Calculated properties

compound & space group & case & theory & remark & result \\
\hline
Mg3AuAl3Si2 & P-62m & - & r2SCAN & - & mean interband ε2 from 800 to 2500 nm 17 \\
HfNAt & Pmmn & - & r2SCAN+SOC & - & valence spin splitting 0.00 meV; valence spin splitting coefficient α 0.00 eV Å; conduction spin splitting 0.00 meV; conduction spin splitting coefficient α 0.00 eV Å \\
EuNi9In2 & P4/mbm & - & r2SCAN & metallic, and in good metals electrons carry most of the heat & bulk over shear modulus 2.07; longitudinal sound speed 5.06 km/s; transverse sound speed 2.74 km/s; mean sound speed 3.06 km/s; Debye temperature 381 K; minimum lattice thermal conductivity 1.0 W/(m K) \\
Y6Sb2TeSe3 & C2/m & - & r2SCAN+rVV10 & - & reflectance (450 nm) 27 %; reflectance (550 nm) 25 %; reflectance (633 nm) 23 %; reflectance (650 nm) 24 % \\
Nb3VC2P2 & P3m1 & - & r2SCAN & - & states at the Fermi level 0.36 per eV per atom \\
LiScAgIn & F-43m & - & r2SCAN & - & states at the Fermi level per eV per atom of its element (Sc 3d) 0.43; states at the Fermi level per eV per atom of its element (Ag 4d) 0.019; states at the Fermi level per eV per atom of its element (In 5s) 0.002; states at the Fermi level per eV per atom of its element (In 5p) 0.063 \\
Ca2CrO3(PO4) & Cm & - & r2SCAN+U shifted to the HSE06 gap & - & refractive index at long wavelengths 1.79; electronic permittivity 3.19; refractive index at 589 nm 1.83; birefringence at long wavelengths 0.069; birefringence at 589 nm 0.080; onset of direct absorption at 1 per μm 2.53 eV \\
Mn2Fe4Al2C & P4/mmm & - & r2SCAN & - & quadrupole coupling size (Al) 0.454 MHz; highest NQR line (Al) 0.136 MHz; field gradient Vzz (C) -0.10 ×10²¹ V/m²; field gradient's asymmetry (C) 0.00 \\
CsCr3F9 & P6/mmm & - & HSE06 & - & sizes of the largest moments within atomic spheres (Cr) 2.73 μB \\
MnAl2Sb2(PO4)6 & R-3 & - & r2SCAN+U & - & electron density of states mass 0.77 m_e; effective density of conduction states at 300 K 1.7e+19 per cm³; distance to the next conduction band of its spin 0.41 eV; distance to the conduction bottom of the other spin 0.03 eV; hole mass 6.6 m_e; hole density of states mass 7.3 m_e \\
BaFe2(P2O7)2 & C2/c & - & r2SCAN+U & - & elastic constant (C46) 12.2 GPa \\
Ir2AgSn4 & R-3m & 119Sn Mössbauer spectrum & r2SCAN & - & mean isomer shift against CaSnO3 or SnO2 1.78 mm/s \\